Simulation summary

CuBa₂O₃ (Immm)
functional: r2SCAN+rVV10
maximum local magnetic moment: 0.41 Bohr magnetons
Js: 0.00 T
lowest energy among non-FM spin configurations, referenced to FM: -50 meV per magnetic atom

EuAuGe (R32)
functional: r²SCAN
maximum local magnetic moment: 6.75 Bohr magnetons
Js: 1.16 T
abs(P(EF)): 83 %
lowest energy among non-FM spin configurations, referenced to FM: 0.0 meV per magnetic atom

Mn₃SrO₄ (I-42m)
functional: r²SCAN
maximum local magnetic moment: 3.93 Bohr magnetons
Js: 0.00 T
lowest energy among non-FM spin configurations, referenced to FM: -167 meV per magnetic atom

CoKCl₃ (P4/mmm)
functional: r2SCAN+rVV10
maximum local magnetic moment: 2.53 Bohr magnetons
Js: 0.00 T
lowest energy among non-FM spin configurations, referenced to FM: -68 meV per magnetic atom

TcZr₆Sb₂ (P-62m)
functional: r²SCAN
maximum local magnetic moment: 0.11 Bohr magnetons
Js: 0.03 T
abs(P(EF)): 34 %
lowest energy among non-FM spin configurations, referenced to FM: 7 meV per magnetic atom

Y2Cu2O5 (Pnn2)
functional: r²SCAN
remark: the magnetic order is undecided
maximum local magnetic moment: 0.64 Bohr magnetons
Js: 0.00 T
lowest energy among non-FM spin configurations, referenced to FM: 0.0 meV per magnetic atom

NiMnNdGe₂ (P4/nmm)
functional: r²SCAN
remark: 4f moments left out
maximum local magnetic moment: 3.71 Bohr magnetons
Js: 0.00 T
abs(P(EF)): 0.0 %
lowest energy among non-FM spin configurations, referenced to FM: -135 meV per magnetic atom

MnCoBi₂O₆ (P2₁/c)
functional: r2SCAN+U
maximum local magnetic moment: 2.76 Bohr magnetons
Js: 0.59 T
lowest energy among non-FM spin configurations, referenced to FM: 17 meV per magnetic atom